Calculated properties

- Rb₂GeP₂ (Ibam, no. 72): r²SCAN+rVV10 number of electrons in occupied 4p states per Rb atom 6.0, band center ε_4p − E_VBM of occupied Rb states -11.86 eV, number of electrons in occupied 4s states per Ge atom 1.3, band center ε_4s − E_VBM of occupied Ge states -9.38 eV, number of electrons in occupied 4p states per Ge atom 2.5, number of electrons in occupied 3p states per P atom 4.1
- Ca₂Pd₆Ge (P3̄m1, no. 164): r2SCAN number of electrons in occupied 4d states per Pd atom 9.5, band center ε_4d − E_F of occupied Pd states -2.73 eV, number of electrons in occupied 4s states per Ge atom 1.5, band center ε_4s − E_F of occupied Ge states -9.36 eV, number of electrons in occupied 4p states per Ge atom 2.7, band center ε_4p − E_F of occupied Ge states -4.20 eV
- Ba₂AuGeSi₂ (Fmmm, no. 69): r2SCAN number of electrons in occupied 5p states per Ba atom 6.0, band center ε_5p − E_F of occupied Ba states -13.77 eV, number of electrons in occupied 5d states per Au atom 9.7, band center ε_5d − E_F of occupied Au states -5.11 eV, number of electrons in occupied 4s states per Ge atom 1.5, band center ε_4s − E_F of occupied Ge states -8.71 eV
- PrPdSb₂ (P4/nmm, no. 129): r²SCAN+rVV10 number of electrons in occupied 5p states per Sb atom 3.4, band center ε_5p − E_F of occupied Sb states -2.92 eV